HSE06 predicts that V_O–H complex near the a-SiO₂/a-InGaZnO₄ interface (z = 6.4 Å into amorphous InGaZnO₄, with z = 0 at interface 1) (remark: one site in one model; one charge is only metastable; the glass itself may hold the carrier; the passivant doesn't stay bonded at the defect; includes a wider rearrangement of the stack; an unsure charge correction; this method missed its lab check) has a +3/+1 CTL referenced to the VBM of amorphous InGaZnO₄ of 3.07 eV.